compound & symmetry & case & method & remark & result \\
\hline
cubic diamond (C) & - & substitutional In dopant, charge 0, spin 1/2, about C3v symmetry, nucleus: C with 4 C at 1.52 to 1.54 Å, 3.66 Å from the atom with the most spin, mean of 3 alike & hybrid DFT (HSE06) & - & smallest-magnitude principal value of the ¹³C hyperfine tensor 4.94 MHz; intermediate-magnitude principal value of the ¹³C hyperfine tensor 5.06 MHz; A(¹³C) principal value (largest in magnitude) 10.0 MHz; core-polarization contribution to the ¹³C isotropic hyperfine coupling constant -1.35 MHz \\
hydroxylated α-quartz SiO2(0001) with 9.7 geminal Si–OH per nm² & - & band of the O-H stretch of hydrogen-bonded OH bonded to Si (the higher in wavenumber of 2 such; one mode per cell) at the reacting site after the step O-H* + SiMe3(NMe2) → O-SiMe3* + HNMe2, cell covering 1.4 square nanometres & r²SCAN+rVV10 & such values missed their lab check in r2SCAN+rVV10; the product may have lower forms & harmonic normal-mode frequency 3511 cm^-1; harmonic wavenumber ν̃ of the deuterated analogue (D instead of H) 2563 cm^-1 \\
carbon dangling bond (three silicon neighbors) with added fluorine near the interface between SiO2 and the polar faces of 4H-SiC (model 3) & - & 0.9 Å from the SiO2/4H-SiC(000-1) C-face interface (interface 2), on the 4H-SiC side & DFT (r2SCAN) & one site in one model; the site was built around H, so may be tight; a lower structure may be missing; not checked against measurements & passivation reaction energy referenced to F2 molecules, with the Fermi level at midgap of 4H-SiC (negative = exothermic) -2.58 eV; passivation energy using HF, liberating 1/2 H2, negative when exothermic, with EF at gap centre of 4H-SiC 0.23 eV \\
H interstitial near the amorphous Al2O3/bixbyite In2O3(001) interface & - & depth of 0.6 Å in amorphous Al2O3 from interface 2, 1 O neighbor(s) in charge state +1, 2 Al neighbor(s) in charge state -1 & TASK & one site in one model; one charge is only metastable; the same calculation in HSE06 missed its lab check & position of the +1/0 defect level above the bixbyite In2O3 valence band maximum 5.39 eV \\
Sc2Al & P63/mmc & randomly placed Al atoms on Sc sites, 5.9 per 100 lattice sites, or 9% of the Sc sites, atoms at rest, averaged over directions & PBEsol + Kubo-Greenwood & - & residual electrical resistivity 131 μΩ-cm; residual resistivity per unit defect concentration 22 μΩ cm per % of sites \\
reaction Ni(iPr-amd)2* → Ni(iPr-amd)* + iPr-amd* on Ni/Si-terminated NiSi(111) precovered with 2.6 Si per nm² & - & 1.54 nm² cell, iPr-amd: N,N'-diisopropylacetamidinate & harmonic transition-state theory on RPBE//rev-vdW-DF2 & the path may rise further; only an estimate, as no saddle converged; may be too fast, as any rise to the separated fragments isn't counted & log₁₀ of the surface reaction probability per collision from the gas phase at 300 °C -20.3 \\
elementary step SiF2I* → SiFI* + F* at the Co/Si-terminated (110) surface of CoSi2 & - & - & harmonic transition-state theory on optB88-vdW//rev-vdW-DF2 & the same calculation in rev-vdW-DF2 missed its lab check on barriers & log10 of the forward rate constant in s⁻¹ at 200 °C 3.9; log10 of the forward rate constant in s⁻¹ at 300 °C 5.5; log10 of the forward rate constant in s⁻¹ at 400 °C 6.5; log10 of the site-normalized backward rate constant in s⁻¹ at unit coverages, 300 °C 9.8 \\
TiAlN2 & I41/amd & Cl interstitial migration, stable site: Cl in place of N, N pushed out, fastest path inside the (001) plane, 1 bar partial pressure of Cl2, dilute, no compound forming & r²SCAN+rVV10 + harmonic transition-state theory on rescaled r²SCAN geometries and vibrations & not checked against measurements; the small cell strains the interstitial, raising its energy; the small cell strains the saddle, raising its energy; a lower path may have been missed & log10 permeability in atoms/(m·s) at 100 °C -132.7; log10 permeability in atoms/(m·s) at 400 °C -66.0; log10 permeability in atoms/(m·s) at 800 °C -35.0 \\
m-HfO2(001) on a-SiO2 & - & O atom (bonded to 1 Si at 1.58 Å and 1 Hf at 2.03 Å with an angle of 114°; 3.2 Å from the defect's centre; 0.3 Å into the amorphous SiO2 from the interface) at an O vacancy with 2 Al in place of 2 Hf beside it (charge 0; 1.3 Å into the monoclinic HfO2 from the interface) in a stack & HSE06 ΔSCF & atoms' shifts narrowly missed their lab check; one small model of the interface & O 1s core-level shift relative to the same atom in the defect-free structure -0.68 eV \\
2H-WS2:Ge (P63/mmc, [Ge] = 7.7×10²⁰ cm⁻³, 2.08% of S sites) & - & bulk layered, fixed cell of the undoped crystal (r2SCAN+rVV10), periodic neutral dopants, 3m site, SOC excluded & r²SCAN on r²SCAN+rVV10 geometries & not checked against measurements; another form is close in energy, and other methods may prefer it; its carriers are neither clearly free nor bound & proportion of the CBM wavefunction residing on Ge 1.1 %; CBM exchange splitting ΔEex (minority − majority) 0.029 eV \\
cleavage of the Si–O bond in the cluster model Si(NH2)(OH)2–OSiH3 of silicon oxynitride by two HF in water & - & microsolvated by 3 additional H2O, c(preassociated etchant) = 1 mol/L, associative path & r²SCAN-D4/SMD//B3LYP-D4 & this method missed its lab check; probably overstates the barrier, as another protonated group would leave first & ΔG‡(25 °C, largest rise from reactants or any earlier minimum) 41.7 kJ mol⁻¹; base-10 logarithm of the per-bond Eyring rate in s⁻¹ at 25 °C and a pre-associated etchant concentration of 1 mol L⁻¹ 5.5 \\
amorphous phase of InGaZnO4 & - & reaction Zn-O + HCl → Zn-Cl + H-O of one molecule with one Zn-O bond, one representative 1.95 Å bond forming angles of 93°, 93° and 127° at O, with 4 O ligands on the attacked Zn and 2 Zn and 2 In on the leaving O & r²SCAN+rVV10 & a learned potential made the glass; other bonds change too; the molecule falls apart with no barrier; the attacked bond doesn't fully break & zero-point contribution to the energy of reaction (referenced to the isolated molecule and pristine glass) 0.17 eV \\
amorphous In-Ga-Zn oxide (In:Ga:Zn = 1:3:6) & - & Ga atom (bonded to 4 O; 2.59 Å from the defect) at interstitial H (charge -1; as a hydroxyl; nearest metals Zn at 2.4 Å, In at 2.6 Å, Ga at 2.6 Å, Ga at 2.6 Å and Zn at 2.7 Å) & LAK on r²SCAN geometries & such values missed their lab check; a learned potential made the glass; metals trap two of the electrons, and in HSE06 such forms are almost never as stable as charge +1 & ⁷¹Ga QCC (C_Q) -7.5 MHz \\
uncovered (110) face of molybdenum & - & C atom (bonded to 3 H, and to 2 Mo of the surface) of intact adsorbed AlHMe2, coverage = 0.89/nm2 & r²SCAN+rVV10 & partly dissociated, with a bond stretched by over 18%; at best metastable, as a reacted form is lower & length of the shortest carbon–hydrogen bond 1.10 Å; longest C–H bond length 1.14 Å; minimum C–Mo bond distance to the substrate 2.33 Å; length of the longest bond from carbon to surface molybdenum 2.54 Å; height z (z = 0 at the top heavy atom of the adsorbate-free surface) 2.1 Å \\
indium gallium oxide (amorphous, 1 In per 5 Ga) & - & O atom (bonded to 1 In and 3 Ga; to 1 In and 2 Ga without the defect; 3.06 Å from the defect) at an O vacancy (charge +2; the missing O was bonded to 3 Ga; nearest metals Ga at 1.9 Å, Ga at 2.2 Å, Ga at 2.8 Å, Ga at 3.0 Å and Ga at 3.3 Å) & HSE06 on r²SCAN geometries & such values missed their lab check; a learned potential made the glass; includes a lasting rearrangement of the glass & ¹⁷O C_Q -2.22 MHz \\
SiH2I adsorbed on an IrSi(011) slab (axes b < a < c), Si-terminated and precovered with 5.1 F per nm² & - & 1.57 nm² of surface per periodic cell & rev-vdW-DF2 & a bond is so stretched that an adsorbate may be little more than its pieces; an adsorbed state may be short-lived & net QTAIM charge on the adsorbate 1.08 e; work function change upon adsorption, ΔΦ -0.63 eV; harmonic ν_max of the adsorbate 2172 cm^-1 \\